{"formula": "α-quartz SiO2(0001) with 9.7 F per nm²", "case": "etch step (*O)2SiF2 + Cl2(g) → (*O)SiClF2 + *OCl (Cl2 breaking the Si-O back bond), 1.44 nm² cell", "xc": "r2SCAN+rVV10", "QTAIM charge of the reacting O atom in the transition state [e]": -1.22, "QTAIM charge of the reacting Si atom in the transition state [e]": 3.31}